crystal & symmetry & system & functional & remark & result \\
\hline
WMo3S8 & Pmm2 & - & r²SCAN+rVV10 & - & density 5.572 g/cm³; mean distance to the nearest neighbour 2.404 Å; lattice constant a 3.174 Å; lattice constant b 12.43 Å; lattice constant c 5.499 Å; mean distance from the S site to its 3 nearest neighbours 2.405 Å \\
NaNbSe$_2$ & P6$_3$/mmc, hexagonal & biaxially strained by -1.2% in the (0001) plane & MACE-MPA-0 (machine-learned potential) & without LO-TO splitting & highest zone-center phonon frequency 282 cm⁻¹ \\
IrCu$_2$Al$_3$ & Fmm2, orthorhombic & - & r2SCAN meta-GGA & - & density of states within about 0.2 eV of the Fermi level 0.306 states/eV per atom \\
NaLiNb2O6 & R3 & +1% uniaxial strain along [0001] & GGA-PBEsol & - & calculated smallest direct gap 3.168 eV \\